Simulation summary

Zn4Cu2Sr9O14 (C2/m, #12); r²SCAN; shear modulus: 43 GPa; Young's modulus: 112 GPa
Ti4ZnN3 (P63/mmc, #194); r²SCAN; bulk modulus: 201 GPa
Ba3Rh4Ge16 (I4/mmm); r2SCAN+rVV10; net moment: 0.00 μB/atom
Rb2SeCl4 (I4/mmm, #139); r²SCAN; volume: 33.4 Å³/atom